Simulation summary

1. tetragonal YSc2GaN4 (yttrium scandium gallium nitride) [I4/mmm, No. 139]: PET-OMat-S (machine-learned potential) shear modulus (Hill average) 108.4 GPa, Young's modulus (Hill average) 269.7 GPa, elastic constant C11 295.2 GPa, elastic constant C12 80.78 GPa, elastic constant C13 125.4 GPa, elastic constant C33 344.2 GPa
2. tetragonal Pb2MnFeO6 (lead manganese iron oxide) [P4/mmm, No. 123]: GGA-PBEsol formation energy -1.34 eV/atom